DFT results

Formula; Symmetry; Theory; Result
BaFeAsO; P4/nmm; DFT-r2SCAN; "O quadrupolar coupling constant CQ (absolute value) 0.600 MHz; highest-frequency O NQR line 0.180 MHz"
CsAlSi3O8; P-1; DFT-r2SCAN; "m*h (13° off [111]) 9.4 mₑ; m*h (13° off [1−1−1]) 18 mₑ; m*h (15° off [01−1]) 46 mₑ"